DFT results

formula  space group  theory  volume [Å3/atom]
Ba₆NO₃F₂  C2/m, No. 12  DFT (PBEsol)  21.1